Computed values

DFT (r2SCAN) predicts that a neutral Pd vacancy (site 3 of 3) in Pd5Ag4Zn (space group P4/mmm) (40-atom cell, from the pure elements) has a formation energy of 1.20 eV.

AM05 gives H$_{i}^{0}$ in Ga$_{6}$Ni$_{4}$Ba (space group No. 187) (relative to the pure elements, supercell of 33 atoms) (remark: doubtful: it includes the strain energy of another functional's geometry) a formation energy of 0.04 eV.

MACE-MPA-0 (machine-learned potential) predicts that Ba$_{i}^{0}$ in Sn$_{2}$PbBaO$_{6}$ (space group No. 25) (relative to the pure elements, supercell of 40 atoms) has a formation energy of 3.15 eV.

hybrid DFT (HSE06) gives v$_{Ir}^{0}$ (next to 12 Ir) in AlIr$_{7}$ (space group No. 225) (Al-rich limit, 32-atom supercell) (remark: doubtful: it includes the strain energy of another functional's geometry) a formation energy of 2.75 eV.

OFR2 gives a neutral Cu-on-Mg antisite (site 2 of 3) in Mg3PdCu (space group Cmcm) (30-atom cell, from the pure elements) (remark: doubtful: it includes the strain energy of another functional's geometry) a formation energy of 0.69 eV.

hybrid DFT (HSE06) gives In$_{Ni}^{0}$ in In$_{4}$AgNi (space group No. 123) (relative to the pure elements, supercell of 24 atoms) (remark: doubtful: it includes the strain energy of another functional's geometry) a formation energy of 1.21 eV.

hybrid DFT (HSE06) predicts that v$_{Al}^{0}$ (site 1 of 8) in Al$_{12}$MoW$_{2}$Ti (space group No. 25) (relative to the pure elements, supercell of 32 atoms) (remark: doubtful: it includes the strain energy of another functional's geometry) has a formation energy of 0.09 eV.

PET-OMat-S+D3(BJ) (machine-learned potential) gives Zn$_{Si}^{0}$ in SnZn$_{2}$SiN$_{4}$ (space group No. 82) (relative to the pure elements, supercell of 40 atoms) a formation energy of 6.05 eV.

MACE-MPA-0 (machine-learned potential) predicts that a neutral Cd vacancy (site 2 of 4) in Cd4Hg2Se5Te (space group Cm) (36-atom cell, from the pure elements) has a formation energy of 1.94 eV.

hybrid DFT (HSE06) predicts that a neutral Al-on-In antisite in InAl3N4 (space group P21) (32-atom cell, from the pure elements) has a formation energy of -3.06 eV.

PET-MAD-S 1.6 (machine-learned potential) gives a neutral Ti vacancy (site 2 of 2) in HfTi2VSi8 (space group P1) (36-atom cell, from the pure elements) a formation energy of 2.90 eV.

optB86b-vdW gives Se$_{Sn}^{0}$ (next to 3 S and 3 Se) in SnPb$_{3}$S$_{3}$Se (space group No. 8) (relative to the pure elements, supercell of 48 atoms) (remark: doubtful: it includes the strain energy of another functional's geometry) a formation energy of 1.95 eV.

rVV10 predicts that B$_{Be}^{0}$ (site 1 of 2) in Be$_{2}$H$_{4}$BNO$_{3}$F$_{2}$ (space group No. 146) (relative to the pure elements, supercell of 52 atoms) has a formation energy of 5.06 eV.

SevenNet-l3i5 (machine-learned potential) gives F$_{i}^{0}$ in RbGeSbBr$_{6}$ (space group No. 149) (relative to the pure elements, supercell of 27 atoms) a formation energy of -1.08 eV.

SevenNet-0 (machine-learned potential) gives a neutral In-on-Pd antisite in PdNiIn2Bi (space group P3m1) (30-atom cell, from the pure elements) a formation energy of 1.66 eV.

DFT (r2SCAN) gives v$_{Y}^{0}$ (next to 4 S and 2 Se) in AgYSSe (space group No. 35) (relative to the pure elements, supercell of 32 atoms) a formation energy of 8.12 eV.

PET-OMat-S (machine-learned potential) gives a neutral Co vacancy (site 1 of 2) in RuCo3Si8 (space group Fmmm) (24-atom cell, from the pure elements) a formation energy of 1.86 eV.

MACE-MPA-0 (machine-learned potential) gives H$_{i}^{0}$ in ZrMnCu$_{2}$S$_{4}$ (space group No. 42) (relative to the pure elements, supercell of 32 atoms) a formation energy of 0.56 eV.

WC predicts that v$_{Pt}^{0}$ (site 2 of 3) in PtSe (space group No. 84) (Pt-rich limit, 32-atom supercell) (remark: doubtful: it includes the strain energy of another functional's geometry) has a formation energy of 1.03 eV.

DFT (r2SCAN) gives v$_{As}^{0}$ in AlB$_{2}$P$_{2}$As (space group No. 36) (relative to the pure elements, supercell of 72 atoms) a formation energy of 3.29 eV.

MACE-MPA-0 (machine-learned potential) gives a neutral Zn vacancy (site 1 of 3) in Sr4Zn3Ga (space group Pmm2) (32-atom cell, from the pure elements) (remark: doubtful: it relaxed to a cell whose proportions differ from the given one's by over 8%) a formation energy of 0.70 eV.

MACE-MPA-0 (machine-learned potential) gives a neutral Al vacancy in In7Al (space group Fm-3m) (32-atom cell, Al-rich) a formation energy of -0.18 eV.

hybrid DFT (HSE06) gives C$_{i}^{0}$ in Al$_{2}$Ti$_{3}$HfC$_{2}$ (space group No. 156) (relative to the pure elements, supercell of 32 atoms) (remark: doubtful: it includes the strain energy of another functional's geometry) a formation energy of 1.38 eV.

DFT (PBEsol) gives Co$_{Ga}^{0}$ in GaCo$_{3}$Mn$_{2}$ (space group No. 164) (relative to the pure elements, supercell of 36 atoms) a formation energy of 1.52 eV.